Computed values

hybrid DFT (HSE06) predicts that an oxygen divacancy (VO–VO) in orthorhombic hafnium(IV) oxide (Pca2$_1$) (charge +1, spin 1/2, on the O site with 3 Hf at a mean 2.10 Å and the O site with 4 Hf at a mean 2.18 Å, about C1 symmetry, nucleus: Hf with 6 O at 2.03 to 2.20 Å, 5.12 Å from the atom with the most spin) (remark: hardly checked against measurements for such a metal; the electron may be partly the host's own; the orbital term is left out, and may be large; the isotropic part lacks core polarization) has a ¹⁷⁷Hf isotropic hyperfine parameter a$_{iso}$ of 15.5 MHz and a ¹⁷⁷Hf anisotropic hyperfine parameter b (A∥ = a + 2b) of 1.29 MHz.